Computed values

PBEsol on HSE06 geometries gives the (Be_B–Be_B) defect complex in h-BN (at the measured lattice, charge 0, spin 1, about C1 symmetry, nucleus: Be with 3 N at 1.60 to 1.65 Å, part of the defect, 1.6 Å from the atom with the most spin) an isotropic ⁹Be hyperfine coupling a of 3.54 MHz, an axial ⁹Be hyperfine coupling b (A∥ = a + 2b) of -0.59 MHz, a quadrupole coupling eQVzz/h of ⁹Be of 1.48 MHz and a net spin on the atom (in its Voronoi cell) of 0.015 electrons.